Computed values

crystal, space group, system, functional, quadrupole coupling eQVzz/h of ⁷³Ge [MHz], net spin on the atom (in its Voronoi cell) [electrons]
rutile germanium(IV) oxide, No. 136, "Rh_Ge, charge 0, spin 1/2, about D2h symmetry, nucleus: Ge with 6 O at 1.88 to 1.91 Å, 3.44 Å from the atom with the most spin, mean of 4 alike", r2SCAN on HSE06 geometries, 14.4, 0.000